First-principles data

Q: What does ωB97X-D3(BJ) give for the gas-phase addition WOCl4 + HBr → W(OH)BrCl4?
A: The q_Hirshfeld(W) in the product is 0.61 e.

Task: estimate the HSE06 hybrid DFT result for Au on Si's site in 3C-SiC [F-43m] (in its lowest form at each charge) (remark: the spin is unsure; not checked against measurements).
Answer: ΔE_form at ε_vol = -1.5% (hydrostatic), q = -1, E_F at VBM 202 meV, ΔE_form at ε_vol = +1.5% (hydrostatic), q = -1, E_F at VBM -197 meV, formation energy relative to the unstrained crystal at -2% biaxial strain in the (001) plane, most stable orientation, defect charge -1, Fermi energy at the valence band edge 119 meV, formation energy relative to the unstrained crystal at +2% biaxial strain in the (001) plane, most stable orientation, defect charge -1, Fermi energy at the valence band edge -587 meV and change in defect formation energy at -1% strain under uniaxial stress along [110] for charge state -1, most favorable orientation, Fermi level at the VBM -9 meV

Task: estimate the r2SCAN+rVV10 with PBEsol's Born charges and ε∞ result for rutile TiO2 with 1 La for Ti and 1 Cl for O in 16 formula units (lowest arrangement found, stress-free, space group Cm, the ideal rutile cell's axes a ≤ b, single domain at 0 K and fixed strain) (remark: this method missed its lab check; the rutile cell can't hold a distortion that may lower it; a very soft mode makes the permittivity uncertain along one axis; functionals disagree on whether it's polar; the cell is polar, so this may be a frozen ferroelectric's response; its symmetry isn't settled; undoped rutile TiO2 comes out much too soft).
Answer: lower bound on the mean static permittivity 110, lower bound on the static permittivity along a 120, lower bound on the static permittivity along b 120 and static ε_r along c 106

Q: What does rev-vdW-DF2 give for an ordered monolayer of the thiol C12H23F3S (R-SH → RS* + H*, R = 12,12,12-trifluorododecyl, H* on a surface anion) on bare (10-10) surface of GaN (areal density 2.43 nm⁻², 2-molecule supercell) (remark: this kind of calculation missed its lab check; such tilts were far too large)?
A: The average angle between the molecular tails and the surface normal is 64 degrees.

Task: estimate the r2SCAN meta-GGA result for an O atom (bonded to 1 Ga and 3 Zn; to 1 In, 1 Ga and 2 Zn without the defect; 3.44 Å from the defect) at interstitial H (charge -1; as a hydroxyl; nearest metals Zn at 2.6 Å, Zn at 2.6 Å, Zn at 2.6 Å, Ga at 2.7 Å and Zn at 2.7 Å) in amorphous multicomponent oxide with In, Ga and Zn cations in a mole ratio of 1:3:6 (remark: not checked against measurements; a learned potential made the glass; metals trap two of the electrons, and in HSE06 such forms are almost never as stable as charge +1; includes a lasting rearrangement of the glass; without the cell's charged background, about 0.2 eV higher per unit of positive charge; with the core hole its sign may differ).
Answer: initial-state ΔBE(O 1s) vs. the O mean in the defect-free film -0.24 eV and defect-induced initial-state shift in the O 1s binding energy of the same atom -0.45 eV

Task: estimate the r2SCAN molecular dynamics result for one impact of a neutral 25 eV Ar atom on fluorinated m-HfO2(-111) (18.3 F/nm²) (at 30° polar incidence onto a 0 K slab, trajectory passing 1.02 Å from F 1.2 Å over the top and 1.97 Å from F 1.0 Å over the top, depths measured from the host's highest atom, positive downward, negative above) (remark: the total energy wasn't well conserved; one trajectory, not a mean).
Answer: net potential-energy increase ΔE_p after 33.1 fs 5.69 eV, net potential-energy increase ΔE_p after 43.4 fs 11.05 eV, net potential-energy increase ΔE_p after 79.5 fs 9.41 eV, net potential-energy increase ΔE_p after 95.4 fs 11.88 eV, net potential-energy increase ΔE_p after 112 fs 14.57 eV and net potential-energy increase ΔE_p after 145.5 fs 12.29 eV

Q: What does r2SCAN ΔSCF on r2SCAN+rVV10 geometries give for a Sn atom (in C6H18N3Sn; bonded to 3 N, and to 2 N of the surface) of the adsorbed product of the step N-H* + Sn(NMe2)4 → N-Sn(NMe2)3* + HNMe2 on AlN(10-10) surface with every topmost Al capped by one NH2 and every topmost N by one H (adsorbed at an areal density of 1.08/nm²) (remark: its lab check passed, but had no case like this; its calibration, in a metal, may not carry over; the product may have lower forms)?
A: The Sn 3d5/2 binding energy (referenced to the vacuum level of the adsorbate-free surface, calibrated to one measured line) is 489.79 eV.

Task: estimate the optB86b-vdW on r2SCAN geometries result for Cr_i migration in tetragonal N1 W2 [I41/amd] (remark: not checked against measurements; the host's order may not be its lowest).
Answer: E_m (3D) 0.87 eV and formation energy of the highest transition state for Cr migration, referenced to bulk Cr 5.96 eV